Simulation summary

Rb$_2$Te$_5$ (C2/m) | SCAN | calculated band gap E$_g$: 0.57 eV
TaCo$_2$Al$_5$ (I4/mmm) | r²SCAN | enthalpy of formation: -0.45 eV atom⁻¹
Cu4Al (P213), +1% biaxial strain in the (001) plane | PET-OMat-S (machine-learned potential) | V/N: 12.6 Å3/atom
LaCuAg$_3$Si$_2$ (Amm2), +1.5% (001) biaxial strain | r²SCAN | average DOS within approximately ±0.2 eV of the Fermi level: 0.333 states/eV per atom | average in-plane stress (tensile positive): 1.628 GPa